{"formula": "electron ionization of gaseous Cr(CO)5(NH3) with neutral loss of Cr(CO)5 to leave NH3⁺ and 2 free electrons", "xc": "r²SCAN-D4//ωB97X-D3(BJ)", "remark": "not checked against measurements", "0 K thermochemical threshold energy [eV]": 11.22}